Simulation summary

Q: What does GGA-PBEsol give for SrCuBi (space group No. 194)?
A: The energy of formation is -0.5 eV/atom.

Task: estimate the r2SCAN+U ΔSCF, scaled to measurement result for CaLa2GeO6 (space group R-3).
Answer: estimated energy of Ce³⁺'s lowest 4f-5d absorption 4.23 eV

Q: What does r²SCAN give for IrZn3 (space group No. 139)?
A: The net moment is 0.0 μB/atom.

Task: estimate the r2SCAN+rVV10 result for a (001)-oriented surface of Sc5Cu4Ag (space group No. 123).
Answer: surface energy 1.5 J/m2

Task: estimate the r²SCAN result for a (100)-oriented surface of YNi2 (space group No. 227) (NSP calculation).
Answer: surface energy 1.6 J/m2

Task: estimate the GGA-PBEsol result for a hydrogen interstitial defect in Hf3Ge2 (space group No. 127).
Answer: binding energy of one added H atom 0.94 eV, volume that one added H atom takes up 0.9 Å³ and change of the cell's net moment with one H atom added 0.00 μB

Task: estimate the HSE result for beta-SnS.
Answer: calculated least direct gap 1.11 eV
In experiments on SnS (orthorhombic, Pnma), the smallest direct gap is 1.3 eV (bulk).

Q: What does r²SCAN give for Sc6As2S (space group No. 12) (remark: the magnetic order is undecided)?
A: The net moment is 0.0 μB/atom.

Task: estimate the HSE result for HgCd2O3 (space group No. 12).
Answer: calculated least direct gap 1.56 eV

Task: estimate the r2SCAN+rVV10 result for Sb4Te5Se (space group No. 10).
Answer: net moment 0.0 μB/atom

Q: What does r2SCANh give for Mg3Zn12SnSe16 (space group I-4m2)?
A: The energy of formation is -0.9 eV/atom.

Task: estimate the r2SCAN, averaged at 300 K, over all directions result for BaMg2O3 (space group No. 71).
Answer: mean hole mass 1.16 mₑ

Q: What does r²SCAN give for a copper interstitial defect in Nd2Hf2O7 (space group No. 227) (remark: in a cell of 22 atoms)?
A: The binding energy of one added Cu atom is -4.44 eV and the volume that one added Cu atom takes up is 6.0 Å³.

Q: What does PET-OMat, by classical dynamics at 300 K give for Sc2Fe3Si (space group No. 194) (temperature: 1600)?
A: The linear thermal expansion at 300 K in dynamics under a universal potential is 14.6 10⁻⁶/K.

Task: estimate the r²SCAN result for a (010)-oriented surface of ZnSnN2 (space group No. 26).
Answer: ionization energy 5.6 eV

Q: What does the study of adsorption in HSE06+D4 (starting from r2SCAN+rVV10's structures) give for the (0001) surface of LiTbS2 (space group R-3m)?
A: The adsorption energy of CO by HSE06+D4 is -0.34 eV.

Task: estimate the r²SCAN result for Pd4Ag3 (space group No. 166).
Answer: volume 16 Å³/atom

Q: What does r²SCAN give for LaCu2Ge2 (space group No. 139)?
A: The bulk modulus is 102 GPa.

Q: What does r2SCAN+rVV10 give for a (112)-oriented surface of YNiB4 (space group No. 139) (NSP calculation)?
A: The surface energy is 2.6 J/m2.

Q: What does r2SCAN+rVV10 give for LiScTeSe (space group No. 156)?
A: The density is 4.25 g/cm³, the energy above competing phases is 63 meV/atom and the cohesive energy is 4.31 eV/atom.

Task: estimate the r2SCAN+rVV10 result for a (001)-oriented surface of Ge8Se7S (space group No. 2).
Answer: surface energy 0.2 J/m2

Q: What does r²SCAN give for TaNb4W4 (space group No. 139)?
A: The energy of formation is -0.1 eV/atom.

Task: estimate the GGA-PBEsol result for ScHfGaGe3 (space group No. 38).
Answer: net moment 0.0 μB/atom

Q: What does r²SCAN give for the (201) surface of Al2S3 (space group Cc)?
A: The surface energy is 0.5 J/m2.